Computed values

Q: What does Boltzmann equation in the hybrid HSE06 give for CsAg2TaTe3Se in Ama2 (temperature: 300) (remark: relaxed again to a volume 10% larger than its try's)?
A: The average phonon linewidth as a percentage of frequency at room temperature from a BTE calculation at the HSE06 level is 13.79 %.

Task: estimate the Boltzmann equation in the hybrid HSE06 result for MoBO3 in R-3c, #167 (temperature: 300).
Answer: average phonon linewidth as a percentage of frequency at room temperature from a BTE calculation at the HSE06 level 0.61 % and coherence fraction κC/κL at room temperature (HSE06, BTE) 0.87 %

Task: estimate the Boltzmann equation in the hybrid HSE06 result for Cs2SnTe3 in P-1, #2 (temperature: 300).
Answer: average phonon linewidth as a percentage of frequency at room temperature from a BTE calculation at the HSE06 level 9.39 %

Task: estimate the Boltzmann equation in the hybrid HSE06 result for Li2NiGeO4 in C2/m (temperature: 300).
Answer: average phonon linewidth as a percentage of frequency at room temperature from a BTE calculation at the HSE06 level 2.56 % and coherence fraction κC/κL at room temperature (HSE06, BTE) 4.22 %